Computed values

cubic Mo(110) on top of tetragonal Cu2ZnGeSe4(001); r²SCAN+rVV10 with HSE06 band edges (remark: this method failed a lab check: a barrier's change between two metals on one substrate); ΦBn: 0.413 eV; ΦBp: 0.383 eV
Zn0.0625Cd0.9375Se/Zn0.5Mg0.5Te heterojunction, pseudomorphic on MgSe0.6875Te0.3125(001); HSE06 with spin–orbit coupling; conduction band offset ΔEc (positive if lower in Zn0.0625Cd0.9375Se): 1.58 eV; valence band offset ΔEv (positive if lower in Zn0.5Mg0.5Te): -0.563 eV; theoretical band gap of Zn0.0625Cd0.9375Se: 1.41 eV; theoretical band gap of Zn0.5Mg0.5Te: 2.42 eV
hexagonal Ti(0001) on top of cubic AlSb(111)B; r²SCAN+rVV10 with HSE06 band edges (remark: this method failed a lab check: a barrier's change between two metals on one substrate); ΦBn: 1.35 eV; ΦBp: 0.201 eV [experiment: Ti on AlSb: Schottky barrier for holes = 0.53 eV (p-type)]
hexagonal BN(0001)/rhombohedral CdCl2(0001) junction; r²SCAN+rVV10; ideal work of separation: 0.258 J/m2; shortest interatomic distance across the interface: 3.38 angstrom; potential step due to the interface dipole: -0.0352 eV
HfB2 contact to ZnS(110); r2SCAN meta-GGA; specific interface energy γi: 1.40 J/m2
Mg2GeS4 in Pnma, partner: Ag(001); r²SCAN+rVV10; interfacial adhesion work W_adh with Ag(001) at the r²SCAN+rVV10 level: 0.75 J/m2
orthorhombic Ru4Si3(001) on top of hexagonal AlN(11-20), fit 2; r²SCAN+rVV10 with HSE06 band edges (remark: this method failed a lab check: a barrier's change between two metals on one substrate); ΦBn: 3.01 eV; ΦBp: 2.63 eV
AgNbO3/NaSbO3 heterojunction, pseudomorphic on SrTiO3(001); a dielectric-dependent hybrid with spin–orbit coupling; valence band offset ΔEv (positive if lower in NaSbO3): 1.57 eV; theoretical band gap of AgNbO3: 2.18 eV; theoretical band gap of NaSbO3: 3.31 eV
NbB2 contact to BeTe(110); r2SCAN meta-GGA; specific interface energy γi: 1.49 J/m2
monoclinic Ni3Sn4(100) on top of orthorhombic InOF(100); r²SCAN+rVV10 with HSE06 band edges (remark: this method failed a lab check: a barrier's change between two metals on one substrate); ΦBn: 0.0165 eV; ΦBp: 3.13 eV
cubic RbF(100)/tetragonal SrZnF4(001) heterointerface; r²SCAN+rVV10 with HSE06 band edges; valence band offset ΔEv (positive if lower in SrZnF4): 1.07 eV; conduction band offset ΔEc (positive if lower in SrZnF4): 1.15 eV
BiInHf2O8 in P2; r2SCAN meta-GGA; formation energy: -2.52 eV per atom
PbYTaO6 in C2/c; r2SCAN meta-GGA; formation energy: -2.60 eV per atom
cubic GaAs(110)/cubic Ge(110) heterointerface; r²SCAN+rVV10 with HSE06 band edges; valence band offset ΔEv (positive if lower in Ge): -0.578 eV; conduction band offset ΔEc (positive if lower in Ge): 0.0572 eV [experiment: the interface of Ge with GaAs: valence band offset = 0.56 eV (in size), conduction band offset = 0.27 eV (GaAs's edge is the higher)]
TiN(001) on top of BeAl2O4(100); r²SCAN+rVV10 with HSE06 band edges; ΦBn: 4.52 eV
TaVC in P3m1, partner: Cu(111); r2SCAN meta-GGA; work of adhesion Wad on Cu(111) (r2SCAN): 3.82 J/m2
Sc6CuSn2 in P-62m; r²SCAN+rVV10; magnetic moment: 0.51 Bohr magnetons per atom
TiO2(112) (I41/amd)/rhombohedral La4Ti3O12(10-14) heterointerface; r²SCAN+rVV10 with HSE06 band edges; valence band offset ΔEv (positive if lower in La4Ti3O12): -0.219 eV; conduction band offset ΔEc (positive if lower in La4Ti3O12): -1.12 eV
2D heterostructure MgPSe3/BiTeCl; r²SCAN+rVV10; binding energy per unit area: 10.0 meV/Å^2; vdW gap width: 3.42 angstrom; interface dipole barrier: 0.0356 eV
cubic SrTiO3(110)/monoclinic SrNb2O6(010) heterointerface; r²SCAN+rVV10 with HSE06 band edges; valence band offset ΔEv (positive if lower in SrNb2O6): 0.696 eV; conduction band offset ΔEc (positive if lower in SrNb2O6): -0.479 eV
I41/a CaMoO4(001) on Ia-3 In2O3(100); r²SCAN+rVV10; ideal work of separation: 1.17 J/m2; shortest interatomic distance across the interface: 2.22 angstrom; potential step due to the interface dipole: -0.654 eV
ScHfOsAl in F-43m; r2SCAN meta-GGA; magnetic moment: 0.00 Bohr magnetons per atom
tetragonal SnO2(101)/orthorhombic PbZrO3(011) heterointerface; r²SCAN+rVV10 with HSE06 band edges; valence band offset ΔEv (positive if lower in PbZrO3): -1.27 eV; conduction band offset ΔEc (positive if lower in PbZrO3): -1.95 eV
Er on ZnS(110); r2SCAN meta-GGA; specific interface energy γi: -4.53 J/m2